In substituting for Hg (In_Hg) (site 1 of 2) in ordered Hg0.5Zn0.5S [P3m1] (sublattice concentration 1/8) was studied in DFT (PBEsol), where its lattice constant a equals 3.945 angstrom, its lattice constant c equals 13.28 angstrom, its mean dopant-site bond length (CN = 4) equals 2.480 angstrom and its per-atom volume change ΔV/V_0 equals 0.599 %.
A two-dimensional crystal of ordered MgBr0.5Cl1.5 was studied in r2SCAN meta-GGA, where its electron affinity χ equals 2.6 eV.
A two-dimensional crystal of MnPtS4 [P2/m] (1 ML) was studied in r2SCAN meta-GGA, where its net magnetization equals 0.5 μB/atom.
Within HSEsol, Sb2Se3 [Pnma] is found to have a calculated smallest valence-to-conduction band gap at the same k-point of 1.234 eV. In the lab, it shows a smallest direct gap of 1.17 eV (orthorhombic, 298 K).
B2Ru3Y [P6/mmm] was studied in LAK, where its mean density of states in a window of roughly ±0.4 eV centred on E_F equals 0.665 states/eV per atom.
Within DFT (PBE), a (100)-oriented surface of Al2As5B3 [C2] (16.5 Å thin film) is found to have a surface energy per unit area of 1.3 J m⁻².
Within HSE06 hybrid DFT, a neutral vacant S site (Va_S) in ordered AlSe0.5S0.5 [P-6m2] (cell size N_atoms = 32) is found to have a calculated widest band gap in the vicinity of the Fermi level of 1.237 eV and a calculated gap between the highest occupied and lowest unoccupied levels of 1.237 eV.
A (010)-oriented surface of ordered Zr0.5Ti0.5O2 [Pc] (14.8 Å thin film) was studied in SevenNet-0 (machine-learned potential), where its surface energy per unit area equals 1.0 J m⁻².